Computed values

crystal & space group & system & functional & remark & result \\
\hline
Y3Co2Sn4 & P-6 & - & r2SCAN & - & density of states within about 0.2 eV of the Fermi level 0.292 states/eV per atom \\
TlRhSe2 (thallium rhodium selenide) & R-3m & - & r2SCAN & - & bulk modulus 60 GPa \\
Nb2NiBi intermetallic & P2_1/m & (010)-plane biaxial strain: +1% & HSE06 & - & volume 18.1 Å³ per atom \\
Ba2ScSnO6 (barium scandium tin oxide) & Fm-3m & - & TM & - & density of states within about 0.4 eV of the Fermi level 0.721 states/eV per atom \\
Tl4MnSnF12 & R-3m & +1% biaxial strain in the (0001) plane, other dimensions held & r2SCAN & doubtful & electron effective mass 4.70 electron masses \\
Ag2ZnSnS4 & P2 & - & PBEsol & - & volume 22.6 Å³ per atom \\
Rb2FeO4 (rubidium iron oxide) & Cmcm & spin-restricted & PBEsol & - & lattice constant a 6.173 Å; lattice constant b 10.49 Å; lattice constant c 8.380 Å; density 3.558 g/cm³; mean distance to the nearest neighbour 1.993 Å \\
Ag2FeCuP2O8 & P-4 & -1.5% uniaxial strain along [001] & r2SCAN & - & lattice constant a 5.551 Å; lattice constant c 5.996 Å; density 4.719 g/cm³; mean distance to the nearest neighbour 1.726 Å; shortest distance from Fe to its first shell of neighbours 1.969 Å; longest distance from Fe to its first shell of neighbours 1.969 Å \\
ordered Hf2Mo0.5W0.5Pb & P4/mmm & +3% equibiaxial strain in (100), other strain components zero & r2SCAN & doubtful & energy relative to the unstrained cell 29.14 meV/atom \\
BiAs3Se6 & P2_1/m & - & B3LYP & - & theoretical smallest direct gap 1.757 eV \\
YTeF & P4/nmm & - & SevenNet-l3i5 (machine-learned potential) & - & formation energy -2.54 eV per atom \\
Pb3Zn4S5Se2 & R3m & - & PBEsol & - & theoretical band gap 0.15 eV \\